Computed values

With r2SCAN+D3(BJ), we obtain for W$_{2}$VS$_{4}$Se$_{2}$ [P3m1] (opposite spins on successive (10$\bar{1}$0) layers) (remark: doubtful: it includes the strain energy of another functional's geometry) an energy relative to the ferromagnetic start of 100.4 meV per V atom. With DFT-r2SCAN, we obtain for manganese silicide (MnSi) [Pm$\bar{3}$m] a calculated band gap of 0.00 eV. When MnSi (P213) is measured, the band gap is 0 eV (a metal, no gap). With SevenNet-0 (machine-learned potential), we obtain for beryllium magnesium telluride (BeMg$_{3}$Te$_{4}$) [P$\bar{4}$m2] a formation energy of -0.75 eV/atom. With GW (G0W0@r2SCAN), we obtain for ordered Sn$_{1.5}$SiGe$_{0.5}$N$_{4}$ [Cm] a calculated smallest direct gap of 2.344 eV. Calculations on GeCl$_{3}$F$_{3}$Si [C2/m] with r2SCAN+rVV10 yield a volume of 22.5 Å³/atom. Calculations on ordered Zr$_{0.2}$Ti$_{0.8}$Se$_{2}$ [P$\bar{3}$m1] (at p = 2 GPa) with HSE06+D3(BJ) yield a volume of 20.0 Å³/atom. With DFT-PBEsol, we obtain for manganese rhodium phosphide (MnRhP) [P$\bar{6}$2m] a formation energy of -0.63 eV/atom. With EAM (force field), we obtain for NiCu$_{5}$Al$_{4}$ intermetallic [P3m1] (remark: without LO-TO splitting) a highest zone-center phonon frequency of 282 cm-1. With DFT-r2SCAN, we obtain for Cs$_{5}$HF$_{4}$ [C2/m] a formation energy of -2.35 eV/atom. With PET-OMat-S (machine-learned potential), we obtain for Nb$_{2}$MoNi intermetallic [Fm$\bar{3}$m] a volume of 15.9 Å³/atom. Calculations on manganese iron arsenide (Mn$_{2}$FeAs) [F$\bar{4}$3m] (+3% biaxial strain parallel to (110)) with PET-OMat-S (machine-learned potential) yield an energy relative to the unstrained cell of 16.55 meV/atom and a mean in-plane stress, positive in tension of 6.885 GPa. Calculations on Sn2Te [Cmcm] with PET-OMat-S (machine-learned potential) yield a formation energy of -0.03 eV/atom. With PET-OMat-S (machine-learned potential), we obtain for Ag$_{2}$AuSn$_{4}$ intermetallic [C2/m] a volume of 25.0 Å³/atom. With DFT-PBEsol, we obtain for Ti$_{4}$CrPt$_{3}$ intermetallic [P4/mmm] a density of 11.72 g/cm³, a mean distance to the nearest neighbour of 2.669 Å, a lattice constant a of 2.884 Å, a lattice constant c of 14.12 Å and a mean distance from the Pt site to its 8 nearest neighbours of 2.757 Å. With DFT-PBEsol, we obtain for Cu$_{2}$Ag$_{6}$In intermetallic [Immm] a volume of 16.0 Å³/atom. Calculations on lanthanum carbide (LaC$_{2}$) [C2/m] (lattice parameters set to YC$_{2}$ values) with DFT-r2SCAN yield a density of states within about 0.2 eV of the Fermi level of 0.142 states/eV per atom. Calculations on GaAsO$_{3}$ [R3m] with PBEsol0+SOC yield a calculated band gap of 5.38 eV. Calculations on Ru$_{21}$B$_{6}$Sn$_{2}$ [Fm$\bar{3}$m] (lattice parameters set to Co$_{21}$B$_{6}$Sn$_{2}$ values) with DFT-r2SCAN yield a mean distance to the nearest neighbour of 2.126 Å and a mean distance from the Ru site to its first shell of neighbours of 2.174 Å. Calculations on ordered W$_{0.25}$Mo$_{0.75}$S$_{1.5}$Se$_{0.5}$ [Imm2] with r2SCAN+D3(BJ) yield a mean electron effective mass of 0.62 m_e. Calculations on CuAgSi4As6 [Cm] (on the lattice of CuAgSi4P6) with DFT-r2SCAN (remark: doubtful: a control may not isolate what it is meant to, or may not be quite as described) yield a calculated smallest direct gap of 0.439 eV. With optB86b-vdW, we obtain for silver gallium selenide (AgGaSe$_{2}$) [P$\bar{4}$m2] a shear modulus (Hill average) of 15.61 GPa, a Young's modulus (Hill average) of 42.81 GPa, an elastic constant C11 of 82.69 GPa, an elastic constant C12 of 30.08 GPa, an elastic constant C13 of 49.37 GPa and an elastic constant C33 of 81.61 GPa. Calculations on tetragonal CsReO$_{4}$ [I4$_{1}$/amd] (at p = 2 GPa) with DFT-PBEsol (remark: doubtful) yield a mean distance to the nearest neighbour of 1.933 Å. With PET-OMat-S (machine-learned potential), we obtain for W2Pd2AgAu [Imma] (at 12 GPa) a volume of 15.3 Å³/atom. With DFT-HSE06, we obtain for Na2SnI4 [Cmmm] a calculated band gap of 3.01 eV.